DFT results

* MoP (P-6m2), (11-20) surface, 14.6 Å film: PBE WF 4.6 eV
* GaAl₂As₃ (P3m1), neutral V_As (next to 3 Al and 1 Ga), biaxially strained by +1% in the (0001) plane ({111} in cubic notation), cell of 54 atoms: HSE06 (remark: doubtful) computed largest energy gap near the Fermi level 0.973 eV, M_tot per cell 1 μB
* ordered Hf₀.₅Zr₀.₅Si, (100)-oriented slab, film thickness ~11 Å, plane indexed on the ordered lattice, Sc replacing the outermost Zr atoms: PBE electronic DOS in a window of about ±0.2 eV centered on the Fermi energy 0.462 states/eV per atom
* rutile titanium(IV) oxide, neutral V_Ti, supercell of 24 atoms: PBE M_tot per cell 4.001 μB, highest spin moment of any atom 0.761 μB
* Ga₂AlP₂As (Cm): PBEsol (remark: doubtful) electron effective mass m* 0.36 mₑ
* spinel CuTiCrS₄ (Imma): PBEsol formation energy from the elements -0.9 eV/atom
* BiSbSeTe₂ (R3m): PBE+D3(BJ) computed E_gap 0.2 eV
* CaF2-type cobalt disilicide, neutral Nᵢ, 24-atom supercell, Si-rich conditions: PBE (remark: doubtful: it includes the strain energy of another functional's geometry) defect formation enthalpy ΔHf 2.2 eV
* Ta₂VNbO₁₀ (Amm2): RPBE (remark: doubtful) electron effective mass m* 1.35 mₑ
* Si₃C (P4̄m2), neutral V_C, 32-atom supercell, C-rich conditions: PBE defect formation enthalpy ΔHf 1.1 eV
* ordered Sc₀.₅In₀.₅N, (010)-oriented slab, ca. 9 Å thick: PBE electron affinity (EA) 2.7 eV
* Sc3InAlN5 (I4mm), (110) surface, 8.9 Å film: MS2 computed E_gap 1.0 eV
* SrZrO₂ (R3m): LDA computed E_gap 0.2 eV
* Mg₃S₂Te (P31m): PBEsol mass density 2.852 g/cm^3, ⟨dNN⟩ 2.494 angstrom, unit-cell parameter a 7.274 angstrom, c-axis lattice parameter 6.726 angstrom, average bond length from Te to its 4 closest atoms 2.745 angstrom
* Rh (Fm-3m): PBE electronic DOS in a window of about ±0.2 eV centered on the Fermi energy 1.293 states/eV per atom, average Fermi velocity 6.134 10⁵ m/s
* ScVB₂ (P2₁/m): PET-OMat-S (machine-learned potential) formation energy from the elements -0.5 eV/atom
* SnGe₇Si₄ (P3m1), neutral Si_Ge (site 4 of 7), 48 atoms per supercell, pure elements as reference: optB86b-vdW (remark: doubtful: it includes the strain energy of another functional's geometry) defect formation enthalpy ΔHf 0.0 eV
* ordered W₀.₅Mo₀.₅S₁.₅Te₀.₅ (P3m1), P_S (site 5 of 6), 1 out of 18: PBE+D3(BJ) ΔE_sub 1.6 eV
* rock salt zirconium(III) nitride: PBE unit-cell parameter a 4.595 angstrom, mass density 7.205 g/cm^3, ⟨dNN⟩ 2.297 angstrom, average bond length from Zr to its 6 closest atoms 2.297 angstrom; vs experiment: a = 4.61 Å (rock salt), density 7.32 g/cm³ (fcc)
* ordered W₀.₆Mo₀.₄(001) slab (C2/m), 14.9 Å thin film: PBEsol computed E_gap 0.0 eV
* Ta₂BP(112̄0) slab (R3̄m), 5.0 Å thin film: PBE electronic DOS in a window of about ±0.2 eV centered on the Fermi energy 0.586 states/eV per atom
* Al₃PAs₂ (I4̄m2): revPBE computed E_gap 1.5 eV
* In₃NPAs (P3m1): PBEsol unit-cell parameter a 3.982 angstrom, c-axis lattice parameter 9.935 angstrom
* Hf2S2SeTe (Pm): LDA electronic DOS in a window of about ±0.2 eV centered on the Fermi energy 0.106 states/eV per atom
* ordered W₀.₅Mo₀.₅Se₁.₅Te₀.₅ (P3m1), Bi_Mo (next to 6 Se), 1 out of 6: rev-vdW-DF2 unit-cell parameter a 3.427 angstrom, c-axis lattice parameter 26.43 angstrom, ⟨dNN⟩ (dopant site, 6-fold coordination) 2.850 angstrom, atomic volume change ΔΩ/Ω0 3.345 %
* MgZr₃, (111)-oriented slab, approx. thickness 10 Å, Ti instead of the outermost Mg: PBEsol ⟨dNN⟩ 2.954 angstrom, vertical height h between the lowest and highest atoms 7.436 angstrom, shortest interatomic distance between a substituted site and the remainder of the film 2.904 angstrom
* ordered W₀.₅Mo₀.₅S₂ (P6̄m2), Cl_S (next to 3 Mo), 25% Cl substitution: r2SCAN+D3(BJ) unit-cell parameter a 3.156 angstrom, c-axis lattice parameter 12.66 angstrom, ⟨dNN⟩ (dopant site, 3-fold coordination) 2.563 angstrom, atomic volume change ΔΩ/Ω0 1.660 %
* Hf₃TaSe₇Te (P3m1), neutral V_Se (site 1 of 7), 36 atoms per supercell, pure elements as reference: PBE+D3(BJ) defect formation enthalpy ΔHf 3.7 eV
* FeB-type HfSi (Pnma), Nb substituting for Hf, 1 in 16: r2SCAN electronic DOS in a window of about ±0.4 eV centered on the Fermi energy 0.267 states/eV per atom
* Ga₂CS (R3m), Se_S, 1 out of 7: LDA (remark: doubtful: it includes the strain energy of another functional's geometry) ΔE_sub 0.6 eV
* CoCu2 (I4/mmm): PET-OMat-S (machine-learned potential) atomic volume 12 Å³/atom
* Sn₃Si₂GeO₁₂ (P1): PBE mass density 3.889 g/cm^3, ⟨dNN⟩ 1.754 angstrom, unit-cell parameter a 5.172 angstrom, length of lattice vector b 5.916 angstrom, c-axis lattice parameter 9.450 angstrom, average bond length from Si to its 4 closest atoms 1.644 angstrom